Calculated properties

Compound & Symmetry & Case & Functional & Remark & Result \\
\hline
cubic Y2O3 & Ia-3 & Bi on Y's site, charge -1, spin 1/2, on the Y site with 6 O at a mean 2.28 Å, about C3 symmetry, nucleus: Y with 6 O at 2.24 to 2.34 Å, 3.74 Å from the atom with the most spin, mean of 3 alike & HSE06 & this charge is never the stable one; the isotropic part lacks core polarization & principal ⁸⁹Y hyperfine value (smallest in size) -0.07 MHz; principal ⁸⁹Y hyperfine value (middle in size) -0.24 MHz; principal ⁸⁹Y hyperfine value (largest in size) -1.96 MHz \\
2×1-reconstructed Si(100) slab with both atoms of every dimer singly H-terminated & - & surface Si atom (bonded to 4 Si, and to Cu of the adsorbate; 1.1 Å below the adsorbate-free surface's top heavy atom) beside the adsorbed product of the step Si-H* + Cu(dmap)2 → Si-Cu(dmap)* + Hdmap (dmap = 1-dimethylamino-2-propoxo), adsorbed at a surface density of 0.85 × 10¹⁴ per cm² & r²SCAN ΔSCF on r²SCAN+rVV10 geometries & its lab check passed, but had no case like this; the product may have lower forms & core-level Si 2p3/2 binding energy (from the vacuum level of the adsorbate-free surface, calibrated to one measured line) 104.05 eV; core-level Si 2p3/2 binding-energy shift (relative to the substrate's own line) 0.20 eV; initial-state part of the Si 2p3/2 shift (relative to the substrate's own line) 0.19 eV; final-state (screening) part of the Si 2p3/2 shift (relative to the substrate's own line) 0.01 eV \\
e⁻ + Ge(allyl)Cl$_3$ → GeCl$_3$ + allyl⁺ + 2 e⁻ (gas-phase DI) & - & - & CCSD(T)//ωB97X-D3(BJ) & not checked against measurements & thermochemical threshold energy at 0 K 10.90 eV \\
TS1 of the acid hydrolysis, with H$_3$O⁺ in aqueous solution, of the Si-O bond linking Si(OSiH$_3$)(OH)$_2$ and OSiH$_3$ in a SiO$_2$ cluster model & - & 1 further explicit water, etchant at 1 mol/L, associative path; at this point: Si-O forms and H transfer & ωB97M-V/SMD//B3LYP-D4 & - & Si-O Wiberg bond order (bond to the leaving group) 0.50; intrinsic atomic orbital charge on the central Si 1.91 e; intrinsic atomic orbital charge on the leaving O -0.89 e; Si-O Wiberg bond order (forming bond) 0.27 \\